Simulation summary

Formula & Space group & Functional & High-frequency dielectric constant ε_∞ & Ionic dielectric constant & Optical index n & Linear birefringence & Normal-incidence reflectance below the band gap & Optical polarizability [Å³ per formula unit] \\
\hline
BaCa2MgSi2O8 & P-3 & r²SCAN & 3.14 & 9.48 & 1.77 & 0.032 & 0.078 & 17.2 \\